chalcopyrite copper aluminum diselenide [I-42d] by DFT-HSE06 => computed widest gap near the Fermi level 2.299 eV, computed gap between filled and empty levels 2.299 eV [expt.: band gap 2.67 eV (direct)]
1T-tin diselenide [P-3m1] by DD-PBE0 => computed widest gap near the Fermi level 1.277 eV, computed gap between filled and empty levels 1.277 eV [expt.: band gap 1.0 eV]
In$_4$Te$_2$SeS [R3m], point defect I$_\text{Te}$ (site 2 of 2), 1/8 substitution by HSE06+D3(BJ) => computed widest gap near the Fermi level 0.857 eV, computed gap between filled and empty levels 0.000 eV
HfPtS$_2$Se$_2$ [P-3m1] by DFT-HSE06 => computed widest gap near the Fermi level 0.960 eV, computed gap between filled and empty levels 0.960 eV